DFT-HSE06 predicts that indium on the bismuth site (InBi) in tetragonal Bi2O2Se in I4/mmm, no. 139 (substituted fraction x = 1/10) has a substitution energy E_sub of -0.28 eV.

DFT-r2SCAN gives nickel on the rhodium site (NiRh) in rhombohedral InRhF6 in R-3, no. 148 (substituted fraction x = 1/4) (remark: doubtful) a substitution energy E_sub of -0.68 eV.

DFT-HSE06 predicts that lithium on the zinc site (LiZn) in rhombohedral SrNiCuZn in R3m, no. 160 (substituted fraction x = 1/8) (remark: doubtful: it includes the strain energy of another functional's geometry) has a substitution energy E_sub of 0.73 eV.

MACE-MPA-0 (machine-learned potential) gives zirconium on the aluminum site (ZrAl) in B2 RuAl in Pm-3m, no. 221 (substituted fraction x = 1/16) a substitution energy E_sub of 0.23 eV.